DFT results

α-AgGaO$_2$ was studied in LDA, where its shear modulus (Hill average) equals 53.76 GPa, its Young's modulus (Hill average) equals 146.0 GPa, its elastic constant C11 equals 264.5 GPa, its elastic constant C12 equals 98.53 GPa and its elastic constant C13 equals 94.62 GPa.

Within HSE06+D3, C$_4$Cl$_6$ (space group C2/m) (P = 1.5 GPa) is found to have a calculated band gap of 5.5 eV.

MnRh$_2$In (space group P4/mmm) was studied in LAK, where its net moment equals 1.2 μB/atom.

CuO (space group P42/mmc) (+3% shear strain between [001] and [100]) was studied in PBEsol, where its density of states within about 0.2 eV of the Fermi level equals 0.546 states/eV per atom, its mean Fermi velocity equals 3.047 10⁵ m/s, its energy relative to the unstrained cell equals 0.270 meV/atom and its shear stress equals 0.274 GPa.